{"compound": "trigonal TiSi2C3", "space_group": "P3m1", "system": "uniaxial ε_[0001] = -3%, ε⊥ = 0", "method": "r2SCAN meta-GGA", "mean distance to the nearest neighbour [Å]": 1.883, "shortest distance from C to its first shell of neighbours [Å]": 1.844, "longest distance from C to its first shell of neighbours [Å]": 2.030}
{"compound": "orthorhombic bismuth orthoniobate (BiNbO4)", "space_group": "Cmc21", "system": "uniaxial ε_[010] = +2.25%, ε⊥ = 0", "method": "r2SCAN meta-GGA", "mean distance to the nearest neighbour [Å]": 2.019, "shortest distance from Bi to its first shell of neighbours [Å]": 2.257, "longest distance from Bi to its first shell of neighbours [Å]": 2.847}
{"compound": "PdP2", "space_group": "C2/c", "system": "on the lattice of PdAs2", "method": "r2SCAN meta-GGA", "mean distance to the nearest neighbour [Å]": 2.350, "mean distance from the P site to its 4 nearest neighbours [Å]": 2.408}
{"compound": "Pb4S3Se", "space_group": "P4/mmm", "system": "on the lattice of Ca4S3Se", "method": "r2SCAN meta-GGA", "mean distance to the nearest neighbour [Å]": 2.860, "mean distance from the Pb site to its 6 nearest neighbours [Å]": 2.883}
{"compound": "trigonal RbPbTlBr6", "space_group": "P312", "system": "(11-20) biaxial strain, ε∥ = +1.5%, ε⊥ = 0", "method": "r2SCAN meta-GGA", "mean distance to the nearest neighbour [Å]": 2.894, "shortest distance from Tl to its first shell of neighbours [Å]": 2.784, "longest distance from Tl to its first shell of neighbours [Å]": 2.788}
{"compound": "InAlP2", "space_group": "R3m", "system": "+3% biaxial strain in the (11-20) plane, other dimensions held", "method": "r2SCAN meta-GGA", "mean distance to the nearest neighbour [Å]": 2.474, "shortest distance from Al to its first shell of neighbours [Å]": 2.411, "longest distance from Al to its first shell of neighbours [Å]": 2.502}
{"compound": "RbN3", "space_group": "R-3m", "system": "on the lattice of KN3", "method": "HSE06 hybrid DFT", "mean distance to the nearest neighbour [Å]": 1.599, "mean distance from the Rb site to its 6 nearest neighbours [Å]": 2.881}
{"compound": "rhombohedral LaPtAl4Ge2", "space_group": "R-3m", "system": "constrained to the LaNiAl4Ge2 lattice", "method": "r2SCAN meta-GGA", "mean distance to the nearest neighbour [Å]": 2.581, "mean distance from the Pt site to its 8 nearest neighbours [Å]": 2.503}
{"compound": "beta-mercury(II) sulfide", "space_group": "F-43m", "system": "[110], [001] shear strain component = +3.6%", "method": "GGA-PBEsol", "mean distance to the nearest neighbour [Å]": 2.547, "shortest distance from Hg to its first shell of neighbours [Å]": 2.547, "longest distance from Hg to its first shell of neighbours [Å]": 2.554}
{"compound": "monoclinic Ag2P2O7", "space_group": "C2/m", "system": "[001], [010] shear strain component = +2.25%", "method": "r2SCAN meta-GGA", "mean distance to the nearest neighbour [Å]": 1.636, "shortest distance from O to its first shell of neighbours [Å]": 1.509, "longest distance from O to its first shell of neighbours [Å]": 1.583}
{"compound": "rhombohedral In3Al2AsSb4", "space_group": "R3m", "system": "(0001) biaxial strain, ε∥ = -1.5%, ε⊥ = 0", "method": "r2SCAN meta-GGA", "mean distance to the nearest neighbour [Å]": 2.660, "shortest distance from In to its first shell of neighbours [Å]": 2.673, "longest distance from In to its first shell of neighbours [Å]": 2.813}
{"compound": "orthorhombic ZrAgPdAu", "space_group": "Pmmm", "system": "constrained to the ZrRhPdAu lattice", "method": "r2SCAN meta-GGA", "mean distance to the nearest neighbour [Å]": 2.775, "mean distance from the Ag site to its 12 nearest neighbours [Å]": 2.849}
{"compound": "SnZrSi2O7", "space_group": "C2", "system": "on the lattice of SnZrGe2O7", "method": "HSE06 hybrid DFT", "mean distance to the nearest neighbour [Å]": 1.751, "mean distance from the Si site to its 4 nearest neighbours [Å]": 1.655}
{"compound": "hexagonal YAgAs", "space_group": "P-6m2", "system": "constrained to the YPdAs lattice", "method": "r2SCAN meta-GGA", "mean distance to the nearest neighbour [Å]": 2.681, "mean distance from the Ag site to its 3 nearest neighbours [Å]": 2.458}
{"compound": "MgPb3SnS5", "space_group": "R3m", "system": "-3.6% uniaxial strain along [0001], other dimensions held", "method": "r2SCAN meta-GGA", "mean distance to the nearest neighbour [Å]": 2.833, "shortest distance from Pb to its first shell of neighbours [Å]": 2.917, "longest distance from Pb to its first shell of neighbours [Å]": 2.953}
{"compound": "orthorhombic Ti4Co3Cu", "space_group": "Pmmm", "system": "[100], [010] shear strain component = +3%", "method": "r2SCAN meta-GGA", "remark": "doubtful", "mean distance to the nearest neighbour [Å]": 2.573, "shortest distance from Cu to its first shell of neighbours [Å]": 2.572, "longest distance from Cu to its first shell of neighbours [Å]": 2.646}
{"compound": "monoclinic SnZr2S2Se4", "space_group": "C2", "system": "constrained to the SnPt2S2Se4 lattice", "method": "r2SCAN+D3(BJ)", "mean distance to the nearest neighbour [Å]": 2.596, "mean distance from the Zr site to its 6 nearest neighbours [Å]": 2.625}
{"compound": "trigonal ScGe2InSe5", "space_group": "P3m1", "system": "constrained to the ScGe2BiSe5 lattice", "method": "r2SCAN+rVV10", "mean distance to the nearest neighbour [Å]": 2.643, "mean distance from the In site to its 6 nearest neighbours [Å]": 2.802}
{"compound": "orthorhombic BaSnSSe", "space_group": "Pmm2", "system": "constrained to the SrSnSSe lattice", "method": "HSE06 hybrid DFT", "mean distance to the nearest neighbour [Å]": 2.854, "mean distance from the Ba site to its 6 nearest neighbours [Å]": 3.075}
{"compound": "rhombohedral Zr2AlN", "space_group": "R3m", "system": "constrained to the Zr2GaN lattice", "method": "r2SCAN meta-GGA", "mean distance to the nearest neighbour [Å]": 2.425, "mean distance from the Al site to its 13 nearest neighbours [Å]": 3.135}
{"compound": "tetragonal ZnPdAu6", "space_group": "I4/mmm", "system": "constrained to the CdPdAu6 lattice", "method": "r2SCAN meta-GGA", "mean distance to the nearest neighbour [Å]": 2.854, "mean distance from the Zn site to its 12 nearest neighbours [Å]": 2.857}
{"compound": "tetragonal BaTiN2", "space_group": "P4/nmm", "system": "constrained to the BaHfN2 lattice", "method": "r2SCAN meta-GGA", "mean distance to the nearest neighbour [Å]": 2.179, "mean distance from the Ti site to its 5 nearest neighbours [Å]": 2.094}
{"compound": "rhombohedral Y2TeH4", "space_group": "R-3m", "system": "constrained to the La2TeH4 lattice", "method": "GGA-PBEsol", "mean distance to the nearest neighbour [Å]": 2.452, "mean distance from the Y site to its 7 nearest neighbours [Å]": 2.431}
{"compound": "orthorhombic Sr2IrO3", "space_group": "Immm", "system": "constrained to the Ba2IrO3 lattice", "method": "r2SCAN meta-GGA", "mean distance to the nearest neighbour [Å]": 2.220, "mean distance from the Sr site to its 7 nearest neighbours [Å]": 2.776}
{"compound": "tetragonal Rb2Mg2PBi", "space_group": "P4mm", "system": "constrained to the K2Mg2PBi lattice", "method": "r2SCAN meta-GGA", "mean distance to the nearest neighbour [Å]": 3.009, "mean distance from the Rb site to its first shell of neighbours [Å]": 3.709}
{"compound": "tetragonal LiCa2AsO", "space_group": "P4/mmm", "system": "constrained to the LiCa2PO lattice", "method": "r2SCAN meta-GGA", "mean distance to the nearest neighbour [Å]": 2.342, "mean distance from the As site to its 12 nearest neighbours [Å]": 3.139}
{"compound": "La2ZnSi", "space_group": "Fm-3m", "system": "on the lattice of La2AgSi", "method": "r2SCAN meta-GGA", "mean distance to the nearest neighbour [Å]": 3.260, "mean distance from the Zn site to its 8 nearest neighbours [Å]": 3.260}
{"compound": "orthorhombic In2AlBAs4", "space_group": "Amm2", "system": "constrained to the In2AlBP4 lattice", "method": "r2SCAN meta-GGA", "mean distance to the nearest neighbour [Å]": 2.250}
{"compound": "monoclinic BaZrAsPO8", "space_group": "Cm", "system": "(001) biaxial strain, ε∥ = -2.4%, ε⊥ = 0", "method": "r2SCAN meta-GGA", "mean distance to the nearest neighbour [Å]": 1.730, "shortest distance from Zr to its first shell of neighbours [Å]": 2.031, "longest distance from Zr to its first shell of neighbours [Å]": 2.089}
{"compound": "tetragonal ScRhAu2", "space_group": "P4/mmm", "system": "uniaxial ε_[110] = +3%, ε⊥ = 0", "method": "r2SCAN meta-GGA", "mean distance to the nearest neighbour [Å]": 2.798, "shortest distance from Au to its first shell of neighbours [Å]": 2.798, "longest distance from Au to its first shell of neighbours [Å]": 2.915}
{"compound": "monoclinic ScGaAl2N4", "space_group": "Pm", "system": "(100) biaxial strain, ε∥ = -1.5%, ε⊥ = 0", "method": "r2SCAN meta-GGA", "mean distance to the nearest neighbour [Å]": 1.895, "shortest distance from N to its first shell of neighbours [Å]": 1.830, "longest distance from N to its first shell of neighbours [Å]": 2.112}
{"compound": "trigonal Sn3S2Se4", "space_group": "P-3m1", "system": "constrained to the Zr3S2Se4 lattice", "method": "r2SCAN+rVV10", "mean distance to the nearest neighbour [Å]": 2.658, "mean distance from the Sn site to its 6 nearest neighbours [Å]": 2.659}